Simulation summary

crystal & symmetry & case & functional & remark & result \\
\hline
hexafluorobutadiene adsorbed on fluorinated bixbyite Y2O3(111), with 3.1 bridging F per nm² & - & coverage 0.52 per nm², intact & r²SCAN+rVV10 & not checked against measurements; at best metastable, as a reacted form is lower in r2SCAN+rVV10 & E$_{ad}$ (negative values indicate attraction to the surface) -2.28 eV \\
non-crystalline In–Ga–Zn oxide with [In]:[Ga]:[Zn] = 1:4:1 & - & O atom (neighbours Ga at 1.90 Å (which has 4 O), Ga at 1.99 Å (5 O), In at 2.14 Å (6 O), In at 2.60 Å (5 O); 2.51 Å from the defect) at an O vacancy (charge 0; the missing O was bonded to 1 In and 2 Ga; nearest metals Ga at 1.3 Å, In at 1.9 Å, Ga at 2.0 Å, Zn at 3.3 Å and Ga at 3.4 Å), broadened by 1 eV, energy scale aligned to the experimental peak of ZnO & r²SCAN with half a core hole & not checked against measurements; a learned potential made the glass & X-ray absorption cross-section σ at O K-edge peak 1 of 3 1.27 Mb; cross section at the 2nd of 3 maxima in the O K-edge NEXAFS 0.68 Mb; O K-edge NEXAFS cross section at the 3rd of 3 maxima 0.80 Mb \\
α-cristobalite SiO$_{2}$(101) surface with a single-silanol density of 4.9 nm⁻² & - & reaction O-InEt2* + O3 → O-InEt(OOOEt)* (oxidant's insertion; following O-H* + InEt3 → O-InEt2* + C2H6; the grafted In is bonded to one O and one OH of the surface), lateral cell area of 1.63 nm² & r²SCAN+rVV10 & an electron probably moves on adsorption; the surface has already gained unpaired spins & ZPE contribution to the adsorption energy of the precursor state before reaction -0.04 eV \\
clean c-TaN(100) with a distorted structure & - & surface Ta atom (bonded to 5 N, and to F of the adsorbate; 0.5 Å below the adsorbate-free surface's top heavy atom; one of 2 alike) beside reacted CF2 (split into C (on N and Ta) and 2 × F (on Ta)), adsorbate coverage of 0.65 per nm² & r²SCAN+rVV10 & the thin slab distorts; the surface is metastable, as it has a lower form; other products may be lower & shortest Ta–N bond length 2.16 Å; longest Ta–N bond length 2.29 Å; distance from surface Ta to the bonded F atom of the adsorbate 1.91 Å \\
Si on N's site with added H near the interface of Si3N4 on the polar faces of GaN & - & 3.9 Å into the GaN from interface 1, the Ga face, (0001), of GaN against Si3N4 & hybrid DFT (HSE06) & one site in one model; includes a wider rearrangement of the stack; its depth differs with its charge; this method missed its lab check & ε(+4/+3) − E$_{VBM}$, GaN 1.52 eV; ε(+3/+2) − E$_{VBM}$, GaN 1.63 eV; ε(+2/+1) − E$_{VBM}$, GaN 2.30 eV; ε(+1/0) − E$_{VBM}$, GaN 2.48 eV \\
titanium(IV) carbide & Fm$\bar{3}$m, cubic & interstitial P atom (P$_{\mathrm{i}}$), lowest-energy site, kick-out configuration with P on the C site, P coordinated by 1 C and 6 Ti, host C displaced from lattice sites, P from PH$_{3}$ releasing H$_{2}$ & PBEsol on rescaled r²SCAN geometries & not checked against measurements; the lowest interstitial has a host atom off its site, which may take a high barrier to reach; in the undisturbed crystal it would dissolve less, bind to vacancies more strongly and perhaps move faster & solution energy without ZPE correction 3.72 eV; energy of solution corrected for zero-point vibrations using r2SCAN frequencies 3.56 eV \\
reaction Cu(CH$_{3}$C(O)CHC(CH$_{2}$)O)* → Cu* + CH$_{3}$C(O)CHC(CH$_{2}$)O* on Al/Cu-terminated θ-CuAl$_{2}$(101) & - & - & RPBE//rev-vdW-DF2 & no saddle, as the path falls straight to the products & barrier along the proposed path, relative to the adsorbed reactant 0.13 eV \\
Si$_{3}$Ge (space group P-4m2) in which Pb replaces 6.25% of the Ge atoms (7.5×10²⁰ cm⁻³) & - & ordered alloy phase, periodic dopants in the neutral charge state, undoped r2SCAN lattice vectors, spin-orbit effects omitted & HSE06 on r²SCAN geometries & not checked against measurements & v$_{doped}$/v$_{undoped}$ (conduction band velocity, supercell folding corrected, at the filling level for one electron per dopant) 1; unfolded conduction-band spectral weight at the Fermi level expected for one electron per dopant 98 %; site-projected CB weight on Pb (at the filling level for 1 electron/dopant) 2.3 %; contribution of the replaced host atom to the conduction band before doping, at the Fermi level for one electron per dopant 1.7 % \\
GeSe$_{2}$ with an amorphous structure & - & one H2O molecule, at one cell's bottleneck, in a ring of 10 Ge and 10 Se atoms, centred 2.46 Å from the nearest atom of the undisturbed glass, closest contact H to Se 2.33 Å, at the transition state & r²SCAN+rVV10 & a learned potential made the glass; one of the path's saddles is unconfirmed, so the barrier may be too low & sum of the net Bader charges of the molecule's atoms -0.06 e; maximum bond length in the molecule 0.975 Å; displacement of the most displaced atom of the amorphous host 0.50 Å; glass strain energy 0.24 eV \\
a-InGaO (In:Ga = 3:1) & - & O atom (bonded to 4 In; 3.43 Å from the defect) at an O vacancy (charge +2; the missing O was bonded to 3 In; nearest metals In at 2.4 Å, In at 2.6 Å, In at 2.8 Å, In at 2.8 Å and Ga at 2.9 Å) & DFT (r2SCAN) & such values missed their lab check; a learned potential made the glass & nuclear quadrupole coupling constant C_Q of ¹⁷O -1.50 MHz; η (EFG) 0.38 \\
(111) face of TiN with a full O adlayer, one-third H-capped, occupying the positions of the missing next N layer & - & N atom (in C11H24HfN3, which has no bond to the surface; bonded to 2 C and Hf; one of 2 alike) of reacted HfCp(NMe2)3 (turned into C11H24HfN3 (with H from the slab, with no bond to the surface)), adsorbate coverage of 0.62 per nm² & RPBE ΔSCF on r²SCAN+rVV10 geometries & its lab check passed, but had no case like this; an idealized termination; other products may be lower; the hole is probably overscreened in this small cell; a charge-transfer final state, so the main line may lie higher & N 1s core-level binding energy (CLBE, Fermi-level reference, aligned to one measured peak) 399.69 eV; E$_{B}$(N 1s) − E$_{B}$(substrate N 1s) 2.47 eV \\
(001)-oriented polar orthorhombic ZrO$_{2}$ (space group Pca2_1) between short-circuited (110)-oriented aluminum electrodes & - & 8 cation planes thick, fcc Al strained to fit the film, abrupt single-domain model, polarization counted from cubic fluorite, polarized from bottom to top, with one O moved from the film's outermost layer into the electrode at the top interface, one per 80 Å², neutral cell & r²SCAN+rVV10 & not checked against measurements; the electrode is strained by up to 6.5%; an electrode reconstructed & excess Bader electron count due to the defect, summed over the bottom electrode's own atoms 0.13; Bader electron transfer ΔN (defect → top-electrode atoms) -1.13; q$_{Bader}$ of the moved O -1.76 e; penetration of the moved O beyond the electrode's first metal layer 0.73 Å \\
a-GaZnO (Ga:Zn = 5:1) & - & O atom (bonded to 3 Ga; 3.57 Å from the defect) at interstitial H (charge +1; as a hydroxyl; nearest metals Ga at 2.3 Å, Ga at 2.4 Å, Ga at 2.6 Å, Zn at 2.6 Å and Ga at 3.1 Å) & DFT (r2SCAN) & not checked against measurements; a learned potential made the glass; without the cell's charged background, about 0.2 eV higher per unit of positive charge; with the core hole its sign may differ & O 1s binding energy shift without final-state effects, relative to the O average in the defect-free film 0.33 eV; initial-state contribution to the O 1s binding energy shift, referenced to the same atom with no defect present 0.19 eV \\
rutile GeO2 & P42/mnm & As on Ge's site next to a vacancy of O, charge 0, spin 1/2, about Cs symmetry, nucleus: As with 5 O at 1.90 to 2.00 Å, part of the defect, 2.79 Å from the atom with the most spin & r²SCAN on HSE06 geometries & this charge is never the stable one & ⁷⁵As NQCC -107 MHz; atomic spin population (Voronoi partitioning) 0.082 electrons \\
the gas-phase protolysis InH2Cl + H2 → InH3 + HCl & - & - & PBE0-D3(BJ)//ωB97X-D3(BJ) & - & H(products) − H(reactants) at 298 K 111.7 kJ/mol \\
AlMo$_{3}$ & Pm$\bar{3}$n, cubic & Mg on the Mo site (Mg$_{\mathrm{Mo}}$) & DFT (r2SCAN) & not checked against measurements & heat of solution of magnesium (references: bulk Mg and bulk Mo) 1.85 eV \\
amorphous InGaZnO$_{4}$ bearing 6.9 OH groups per square nanometer & - & surface Ga atom (bonded to 3 O, and to N of the adsorbate; 1.0 Å below the adsorbate-free surface's top heavy atom) beside the adsorbed product of the step O-H* + Ta(NtBu)(NEt2)3 → O-Ta(NtBu)(NEt2)2* + HNEt2, adsorbate coverage of 0.86 per nm² & HSE06 ΔSCF on r²SCAN+rVV10 geometries & its lab check passed, but had no case like this; one small patch, and a learned potential made the glass; the surface is metastable, as it has a lower form; its calibration, in a metal, may not carry over; the product may have lower forms & BE(Ga 2p3/2) relative to E$_{vac}$ of the surface prior to adsorption (single-line experimental calibration) 1122.07 eV \\
Si$_{2}$Cl$_{6}$ surface species on C54-TiSi$_{2}$(131) with Si and Ti in the outermost layer (axis lengths a < b < c) & - & - & r²SCAN+rVV10//rev-vdW-DF2 & the same calculation in rev-vdW-DF2 missed its lab check on binding energies & harmonic ΔG$_{ads}$ at 200 °C, 10 Pa 0.11 eV; harmonic ΔG$_{ads}$ at 300 °C, 10 Pa 0.37 eV; harmonic ΔG$_{ads}$ at 400 °C, 10 Pa 0.63 eV \\
magnesium monoxide & - & Sc–Ga complex (Sc$_{\mathrm{Mg}}$–Ga$_{\mathrm{Mg}}$), most stable configuration of each charge state & DD-r²SCAN & the pair may not be bound; not checked against measurements & relaxation volume at charge +2, Fermi level at the top of the valence band 5.4 Å³; trace of the relaxation volume tensor for q = +2, E$_{F}$ at the CBM 26.1 Å³; minimum dE_f/dε over defect orientations for biaxial tensile strain in the (001) plane, q = +2, E$_{F}$ at the VBM -90 meV/%; largest (most positive) strain derivative of the formation energy among defect orientations, (001) biaxial tension, charge state +2, Fermi level at the valence band maximum -83 meV/%; strain sensitivity of the defect formation energy under [110] uniaxial tensile stress, signed minimum over orientations (q = +2, Fermi level at VBM) -44 meV/%; strain coefficient of the formation energy (tension positive) for uniaxial loading along [110] with free lateral relaxation, most positive over orientations, charge +2, Fermi level at E$_{V}$ -39 meV/% \\
rupture of the Ti–N linkage of TiF$_{3}$-NHTi(OH)$_{3}$, a molecular model of the oxidised titanium nitride surface, by the F⁻ anion in aqueous medium & - & 3 additional explicit water molecules, 1 M etchant, pathway in which the metal first binds the incoming group & PBE0-D3(BJ)/SMD//B3LYP-D4 & this method missed its lab check; the metal has fewer neighbors than in many solids, so may react far more easily than its film; the metal may hold too few waters; ωB97M-V's barriers on metals are below measured ones; forms with a further bridge, which can be much lower, were left out & largest free energy barrier at 25 °C measured from the reactants or any preceding minimum 22.6 kJ/mol; log10 of the Eyring rate constant per bond (s⁻¹) at 25 °C and 1 M etchant 8.8 \\
a free-standing (-111) film of 6 cation layers cut from monoclinic (P21/c) HfO2 & - & with 2 H2O taken up on each face, doped with 1 La for Hf and 1 interstitial H per 44 Å² cell, dopants in the outermost cation layer & PBEsol on r²SCAN+rVV10 geometries & the same calculation in r2SCAN+rVV10 missed its lab check & energy change on moving La from the middle of the film to the given site (negative if favorable) -1.544 eV per La \\
H interstitial near the amorphous Y$_{2}$O$_{3}$/amorphous SiO$_{2}$ interface & - & amorphous SiO$_{2}$ layer, 3.9 Å away from interface 1, bonded to 1 oxygen when the charge is +1 and to 1 silicon when it is -1 & DFT (r2SCAN) & one site in one model; shallow levels aren't counted; its depth differs with its charge & equilibrium trap charge state with E$_{F}$ at E$_{v}$ of a-Y$_{2}$O$_{3}$ 1 e; defect charge state with the Fermi level at the conduction band edge of amorphous Y$_{2}$O$_{3}$ -1 e \\
ZnF2(101) & - & reaction Zn* + F* + SiCl4(g) → ZnCl* + SiFCl3(g) at a top Zn atom (originally bonded to 5 F), 1.32 nm² cell & HSE06-D3(BJ)//r²SCAN+rVV10 & not checked against measurements & reaction energy of the ligand uptake step -0.93 eV \\
gallium mononitride & - & N–Sc complex (N$_{\mathrm{i}}$–Sc$_{\mathrm{Ga}}$), charge +1, Cs symmetry, local vibrational mode: the 2nd highest of 2, in a phonon gap & DFT (r2SCAN) & its lab check passed, but had no case like this & ω$_{harm}$ 390 1/cm; harmonic vibrational frequency with the defect's ¹⁴N replaced by ¹⁵N 386 1/cm; vibrational frequency in the harmonic approximation with an N at 1.26 Å from the defect's N labeled as ¹⁵N rather than ¹⁴N 386 1/cm \\